Computed values

Task: estimate the DFT-r2SCAN result for Mo at the Σ = 9 (221)[1-10] symmetric tilt grain boundary in fcc Ir (boundary loaded with 1.13 solute atoms per nm²) (remark: this method missed its lab check).
Answer: E_seg at the most stable site (reference: most stable site in bulk Ir, negative = bound) -0.20 eV